DFT results

compound & space group & system & theory & remark & defect formation energy [eV] \\
\hline
ordered Ge₀.₅Si₀.₅O₂ & I4̄ & neutral Ge vacancy, vs. pure elements, 30 atoms/cell & DFT-r2SCAN & - & 9.78 \\
SrAlSi & P-6m2 & neutral Sr vacancy, 24-atom cell, from the pure elements & RPBE & doubtful: it includes the strain energy of another functional's geometry & 2.33 \\
cubic zirconium(III) nitride & - & neutral Zr vacancy, supercell size: 32 atoms, chemical potential limit: N-rich & revPBE & doubtful: it includes the strain energy of another functional's geometry & -0.84 \\
CsBe2BO3F2 & R32 & neutral B vacancy, 36-atom cell, from the pure elements & DFT-PBE & - & 11.39 \\